Formula	Space group	Case	Functional	Remark	Result
TiRhAl$_5$	No. 123	-	DFT (LDA)	-	average DOS within approximately ±0.4 eV of the Fermi level 0.407 states/eV per atom
(010)-oriented ordered Sc$_{0.5}$In$_{0.5}$N surface	No. 26	18.3 Å film	DFT (LDA)	-	CBM depth below vacuum 4.3 eV
Li$_2$TiO$_3$	No. 15	-	DFT (PBEsol)	-	computed energy band gap 2.5 eV
Sn$_2$SiSe$_4$	No. 8	-	PET-OMAD-S (machine-learned potential)	-	cell volume per atom 28 Å3/atom
NbRuCo	No. 194	-	MACE-MPA-0 (machine-learned potential)	-	cell volume per atom 14 Å3/atom
Nb$_8$Ni	No. 139	-	hybrid DFT (HSE06)	-	average DOS within approximately ±0.4 eV of the Fermi level 0.764 states/eV per atom
Hf5ZrC3N3	Amm2	neutral C-on-N antisite (next to 5 Hf and 1 Zr), 24-atom cell, from the pure elements	DFT (r2SCAN)	-	formation energy 1.4 eV
(001)-oriented RuBiAs surface	No. 14	9.0 Å film	hybrid DFT (HSE06)	doubtful: it includes the strain energy of another functional's geometry	surface energy σ 1.0 J m⁻²
(010)-oriented Hf$_3$Pt$_2$PdZnIn$_2$ surface	No. 38	19.3 Å film	hybrid DFT (HSE06)	-	average DOS within approximately ±0.2 eV of the Fermi level 0.368 states/eV per atom
Tl$_2$VF$_6$	No. 225	neutral native F interstitial ($\mathrm{F_{i}}$), 36-atom cell, from the pure elements	r2SCAN+rVV10	doubtful: the reference from which the result counts may be unsound	formation energy -0.2 eV
blue gold (AuIn$_2$)	-	(311) facet, 11.8 Å film	DFT (LDA)	doubtful: it includes the strain energy of another functional's geometry	surface energy σ 1.0 J m⁻²
Pd4AuSn	C2/m	(110) surface, 3.6 Å film	r2SCAN+D3(BJ)+SOC	-	surface energy σ 1.9 J m⁻²